3R-ZrCl2 (R3m)
functional: r2SCAN+SOC
remark: The undoped crystal's own electrons and holes change the coefficient by 10 μV/K or more up to 10¹⁸ per cm³ at 900 K, and the second set's often at heavier doping and lower temperature too. Those values hang on the gap, and on giving electrons and holes the same relaxation time. r2SCAN usually makes a gap too narrow. HSE06 gives these bands a gap of 1.36 eV
σ/τ at zero doping and T = 600 K: 0.0012 ×10¹⁸ per Ω m s
σ/τ at zero doping and T = 900 K: 0.050 ×10¹⁸ per Ω m s

hexagonal AsSb3Zr5 (P6_3/mcm)
functional: r²SCAN
Zr RMS displacement per axis at 0 K: 0.038 Å
Sb RMS displacement per axis at 0 K: 0.034 Å
As RMS displacement per axis at 0 K: 0.039 Å

TlTbTe2 (R-3m)
functional: r2SCAN+rVV10
average phonon frequency of the Tl atoms: 44 cm-1
average phonon frequency of the Tb atoms: 94 cm-1
average phonon frequency of the Te atoms: 95 cm-1

La2SnS5 (Pbam), holes
functional: HSE06+SOC
thermopower S with 1e+18 carriers/cm³ at 900 K: -40 μV/K
thermopower S with 1e+19 carriers/cm³ at 900 K: 413 μV/K
thermopower S with 1e+20 carriers/cm³ at 900 K: 279 μV/K
thermopower S with 1e+21 carriers/cm³ at 900 K: 113 μV/K